formula & space group & case & method & result \\
\hline
Zr$_{2}$N$_{2}$S & P6$_{3}$/mmc, No. 194 & under uniaxial strain of +3% in the [1-100] direction & LDA & calculated smallest direct gap 1.534 eV \\
ZrGeO4 & P4/nbm & - & WC & calculated smallest direct gap 3.577 eV \\
Sr$_{2}$PdAu$_{3}$Ge$_{4}$ & Ibam, No. 72 & ordered Ibam structure with 50% unlike-atom pairs & PET-OMat-S (machine-learned potential) & bulk modulus 67 GPa \\
WMo$_{3}$ & P2/m, No. 10 & (001) in-plane biaxial strain of +0.75% & GGA-PBEsol & lattice constant a 2.741 Å; lattice constant b 4.467 Å; lattice constant c 5.172 Å; density 12.57 g/cm³; mean distance to the nearest neighbour 2.699 Å; shortest distance from Mo to its first shell of neighbours 2.697 Å \\